Simulation summary

crystal	symmetry	theory	shear modulus [GPa]	Young's modulus [GPa]
orthorhombic KCuS	Pnma, no. 62	r2SCAN+rVV10	5	13